underdense amorphous InGaZnO4 of density 5.24 g/cm³, O atom (neighbours Ga at 1.84 Å (which has 4 O), In at 2.08 Å (5 O), In at 2.18 Å (5 O)), defect-free quenched configuration #6 by r2SCAN (remark: not checked against measurements; a learned potential made the glass) -> O 1s BE shift (initial state only) vs. mean O BE of the defect-free film 0.46 eV